PtAgBi2O6 (space group R3), neutral silver on the bismuth site (Ag_Bi) (site 2 of 2), supercell size: 30 atoms, reference: pure elements
functional: r²SCAN
remark: doubtful: it includes the strain energy of another functional's geometry
defect formation energy: 2.70 eV

CaY2SnN (space group P4/mmm), neutral interstitial nitrogen (N_i), supercell size: 30 atoms, reference: pure elements
functional: GGA-PBEsol
defect formation energy: -1.47 eV

In2Ga5Sb7 (space group R3m), neutral gallium vacancy (V_Ga) (site 4 of 5), supercell size: 42 atoms, reference: pure elements
functional: GGA-PBEsol
remark: doubtful
defect formation energy: 2.04 eV

In2NP (space group Cm), neutral In vacancy (site 3 of 6), 36-atom cell, from the pure elements
functional: mBEEF
remark: doubtful: it includes the strain energy of another functional's geometry
defect formation energy: 4.75 eV

Co3Ag2Cu3 (space group Cm), neutral copper on the cobalt site (Cu_Co) (next to 2 Ag, 4 Co and 6 Cu), supercell size: 24 atoms, reference: pure elements
functional: r²SCAN
defect formation energy: -0.39 eV

ordered In0.25Ga0.375Al0.375Sb (space group P1), neutral indium vacancy (V_In) (site 1 of 2), supercell size: 32 atoms, reference: pure elements
functional: HSE
remark: doubtful: it includes the strain energy of another functional's geometry
defect formation energy: 3.06 eV

PtCu8 (space group I4/mmm), neutral carbon interstitial defect (C_i), supercell size: 27 atoms, chemical potential limit: Cu-rich
functional: PET-OMat-S (machine-learned potential)
defect formation energy: 2.47 eV

Mg3Ni4P4 (space group C2/m), neutral nickel on the magnesium site (Ni_Mg) (6-fold site), supercell size: 33 atoms, reference: pure elements
functional: HSE
remark: doubtful: it includes the strain energy of another functional's geometry
defect formation energy: 1.09 eV

In3Ga2AlAs6 (space group Pmm2), neutral aluminum on the gallium site (Al_Ga), supercell size: 24 atoms, reference: pure elements
functional: r²SCAN
defect formation energy: -0.39 eV

TiRu6Si5 (space group C2/m), neutral ruthenium vacancy (V_Ru) (next to 6 Ru, 7 Si and 1 Ti), supercell size: 36 atoms, reference: pure elements
functional: r²SCAN+SOC
remark: doubtful: it includes the strain energy of another functional's geometry
defect formation energy: 2.08 eV

ordered W0.5Mo0.5Rh (space group Pmm2), neutral rhodium vacancy (V_Rh) (site 2 of 2), supercell size: 32 atoms, reference: pure elements
functional: HSE
remark: doubtful: it includes the strain energy of another functional's geometry
defect formation energy: 3.89 eV

Hf5C3Sn2 (space group P-1), neutral tin on the hafnium site (Sn_Hf) (site 2 of 3), supercell size: 30 atoms, reference: pure elements
functional: GGA-PBEsol
defect formation energy: 4.36 eV

Zn2In2S5, neutral indium vacancy (V_In) (4-fold site) in a sheet, supercell size: 36 atoms, reference: pure elements
functional: r²SCAN
defect formation energy: 1.99 eV

Ga3Al4P3Sb4 (space group Cm), neutral gallium vacancy (V_Ga) (next to 4 Sb), supercell size: 42 atoms, reference: pure elements
functional: HSE
remark: doubtful: it includes the strain energy of another functional's geometry
defect formation energy: 2.91 eV

Ir3RhSi4 (space group Pm), neutral silicon vacancy (V_Si) (site 3 of 4), supercell size: 32 atoms, reference: pure elements
functional: r²SCAN
defect formation energy: 3.40 eV

NiPS (space group Pca21), neutral sulfur vacancy (V_S), supercell size: 24 atoms, reference: pure elements
functional: BLYP
remark: doubtful: it includes the strain energy of another functional's geometry
defect formation energy: 0.68 eV

Mg4RhCu3 (space group P4/mmm), neutral hydrogen interstitial defect (H_i), supercell size: 32 atoms, reference: pure elements
functional: WC
remark: doubtful: it includes the strain energy of another functional's geometry
defect formation energy: -0.28 eV

ordered PbS0.2Te0.8 (space group C2/m), neutral copper interstitial defect (Cu_i), supercell size: 30 atoms, reference: pure elements
functional: LDA
remark: doubtful: it includes the strain energy of another functional's geometry
defect formation energy: 0.75 eV

Mg2CdZnTe4 (space group Cm), neutral Mg-on-Cd antisite, 32-atom cell, from the pure elements
functional: PBEsol+D3(BJ)
remark: doubtful: it includes the strain energy of another functional's geometry
defect formation energy: -1.07 eV

ordered In0.75Ga0.25P (space group Pmm2), neutral interstitial phosphorus (P_i), supercell size: 32 atoms, reference: pure elements
functional: HSE
remark: doubtful: it includes the strain energy of another functional's geometry
defect formation energy: 3.12 eV

La8AsP3Te4 (space group R-3m), neutral arsenic on the tellurium site (As_Te) (site 2 of 2), supercell size: 32 atoms, reference: pure elements
functional: SevenNet-0 (machine-learned potential)
defect formation energy: 0.40 eV

ordered Ga0.625Al0.375P0.25As0.75 (space group Pm), neutral gallium vacancy (V_Ga) (site 2 of 5), supercell size: 32 atoms, reference: pure elements
functional: LDA
remark: doubtful: it includes the strain energy of another functional's geometry
defect formation energy: 3.50 eV

V2Cr2GaSe8 (space group Imm2), neutral chromium vacancy (Vac_Cr), supercell size: 26 atoms, reference: pure elements
functional: HSE
remark: doubtful: it includes the strain energy of another functional's geometry
defect formation energy: 3.89 eV

Sr3Cu2Sn7 (space group P2/m), neutral strontium vacancy (V_Sr) (next to 4 Cu and 10 Sn), supercell size: 24 atoms, reference: pure elements
functional: optB88-vdW
remark: doubtful: it includes the strain energy of another functional's geometry
defect formation energy: 2.70 eV

Pt5AlSn (space group P4/mmm), neutral aluminum vacancy (V_Al), supercell size: 28 atoms, reference: pure elements
functional: GGA-PBEsol
defect formation energy: 4.52 eV

ordered Sr0.5Ca0.5UO4 (space group P2/m), neutral oxygen vacancy (V_O) (site 3 of 4), supercell size: 24 atoms, reference: pure elements
functional: GGA-PBEsol
defect formation energy: 3.09 eV

ordered Ge2.5Si2.5C (space group P1), neutral germanium vacancy (V_Ge) (site 1 of 5), supercell size: 48 atoms, reference: pure elements
functional: GGA-PBEsol
defect formation energy: -0.48 eV

SrAgIn2 (space group Cmcm), neutral indium vacancy (V_In), supercell size: 32 atoms, reference: pure elements
functional: MACE-MPA-0 (machine-learned potential)
defect formation energy: 0.92 eV

SrFeRhAs2 (space group I-4m2), neutral As-on-Fe antisite, 25-atom cell, from the pure elements
functional: HSE
remark: doubtful: it includes the strain energy of another functional's geometry
defect formation energy: 0.35 eV

Bi2Sb2S3 (space group R-3m), neutral Bi-on-Sb antisite, 28-atom cell, from the pure elements
functional: HSE06+D3(BJ)
remark: doubtful: it includes the strain energy of another functional's geometry
defect formation energy: -0.06 eV

In2PAs (space group P3m1), neutral As vacancy (site 1 of 4), 48-atom cell, from the pure elements
functional: r²SCAN+D3(BJ)-ATM
remark: doubtful
defect formation energy: 2.84 eV

Ti2Ta3Ge3 (space group P63/mcm), neutral titanium vacancy (V_Ti), supercell size: 32 atoms, reference: pure elements
functional: PET-MAD-S 1.6 (machine-learned potential)
defect formation energy: 2.11 eV